Simulation summary

crystal  space group  system  theory  computed VBM–CBM gap [eV]
D019 Ir3W  -  (0001) face, 6.6-Å-thick slab  optB88-vdW  0.00
MoW6  #139  -  HSE  0.00
SnGeSi4  I-4m2  (100) surface, 6.0 Å film, hydrogen-capped  HSE  1.70
SrAs2S4  #1  -  rSCAN  1.62